HfTa6Mo2 (C2/m); DFT-HSE06 (remark: doubtful: it includes the strain energy of another functional's geometry); E_form: -0.09 eV per atom
Sn2Se3 (P-3m1); r2SCAN+D3(BJ); E_form: -0.43 eV per atom
ScPtIn2 (I4/mmm); DFT (LDA) (remark: doubtful: it includes the strain energy of another functional's geometry); E_form: -0.63 eV per atom
Y2Lu2As2SbBi (P2/m); PET-OMat-S (machine-learned potential); E_form: -1.20 eV per atom
HfZn3Ga3 (R-3m); DFT-HSE06; E_form: -0.21 eV per atom
NbPtSi (Pnma); DFT-r2SCAN; E_form: -0.86 eV per atom
ordered Ta0.2Nb0.8Mo (P4/mmm); DFT-r2SCAN; E_form: -0.15 eV per atom
Hf2TaNbCr2N6 (C2); MACE-MPA-0 (machine-learned potential); E_form: -1.07 eV per atom